When triclinic ordered NbI2.25Cl0.75 (space group P1, #1) is calculated with hybrid DFT (HSE06), the calculated VBM–CBM gap is 1.02 eV.

When KAuTe (space group Pmma) is calculated with rev-vdW-DF2, the density is 5.64 g cm⁻³.

We ran DFT (r2SCAN) on monoclinic lanthanum tantalate (space group P21/c, #14) and found that its negative of the energy of reaction with solid silicon is 0.76 eV per Si atom and its mass of Si taken up in step 1 relative to initial sample mass is 13.5 %.

We ran r2SCAN with independent particles and HSE06's gap on rhombohedral Tl2HgZnF6 (space group R-3, #148) (gap: HSE06, wavelength: 589, thickness: 500) and found that its electronic contribution to the relative permittivity at the independent-particle level is 3.33.

When cubic Sr2LuNbO6 (space group Fm-3m, #225) is calculated with DFT (r2SCAN), the density is 6.35 g cm⁻³, the decomposition energy (negative if stable) is 51 meV/atom and the cohesive energy is 6.49 eV atom⁻¹.

We ran DFT (r2SCAN) on Mg6Sn2Si (space group Immm) and found that its magnetic moment is 0.00 Bohr magnetons per atom.

When orthorhombic UReCN (space group Pnma, #62) is calculated with DFT (r2SCAN), the max. atomic moment is 1.37 Bohr magnetons, the spontaneous magnetization is 0.43 T, the magnitude of the spin polarisation of the Fermi-level density of states is 62 % and the lowest energy among non-FM spin configurations, referenced to FM is 17 meV per magnetic atom.

When monoclinic TlSbP2S6 (space group P21, #4) is calculated with HSEsol, the magnetic moment is 0.00 Bohr magnetons per atom.

When tetragonal Cs2ZnFeO4 (space group I-4, #82) is calculated with r2SCAN+rVV10, the ΔHf is -1.64 eV atom⁻¹.

When orthorhombic Li2FeGeO4 (space group Pmn21, #31) (double counting: following, kelvin: 600) is calculated with PBEsol+DMFT at 600 K, the relative spectral weight of the magnetic ions at the poorer edge of that gap is 1 %.

When Ba3SiO3 (space group Cmcm) is calculated with DFT (r2SCAN), the density is 5.28 g cm⁻³ and the cohesive energy is 5.27 eV atom⁻¹.

We ran DFT (r2SCAN) on orthorhombic Co3Ni4Sn (space group Fmmm, #69) and found that its volume is 11.8 Å³/atom.

When cubic EuMgPd2 (space group Fm-3m, #225) is calculated with DFT (PBE), the volume is 20.4 Å³/atom.

We ran DFT (PBE) on TaCoB (space group Pnma) and found that its density is 12.68 g cm⁻³, its cohesive energy is 7.09 eV atom⁻¹ and its DOS at EF is 0.79 per eV per atom.

When rhombohedral CsBiF4 (space group R-3m, #166) is calculated with hybrid DFT (HSE06), the calculated minimum direct band gap is 6.08 eV.

When orthorhombic CaCu2Ga (space group Pnma, #62) is calculated with DFT (r2SCAN), the volume is 17.6 Å³/atom.

We ran r2SCANh on orthorhombic RbNaMoO4 (space group Pna21, #33) and found that its calculated minimum direct band gap is 5.94 eV, its density is 3.30 g cm⁻³ and its decomposition energy (negative if stable) is 30 meV/atom.

When monoclinic Li5TiP3 (space group C2/c, #15) is calculated with r2SCANh, the magnetic moment is 0.00 Bohr magnetons per atom.

We ran DFT (r2SCAN) on tetragonal Rb2HgPdF6 (space group I4/m, #87) and found that its calculated VBM–CBM gap is 1.61 eV.

We ran HSE06, on the structure from r2SCAN, of the electrons alone, at long wavelengths on orthorhombic Ca2PN3 (space group Cmce, #64) and found that its index of refraction calculated with HSE06 is 2.125 and its HSE06 birefringence is 0.045.

When Mn2CrCl6 (space group Pnnm) is calculated with DFT (r2SCAN), the volume is 22.3 Å³/atom.

We ran hybrid DFT (HSE06) on tetragonal LiRaTeF (space group P4/nmm, #129) and found that its calculated VBM–CBM gap is 3.41 eV.

When monoclinic Y2Mn3Fe (space group C2/m, #12) is calculated with DFT (PBE), the volume is 16.6 Å³/atom.

When triclinic Cs6In2Pb3Sn4 (space group P1, #1) is calculated with DFT (r2SCAN), the volume is 51.2 Å³/atom.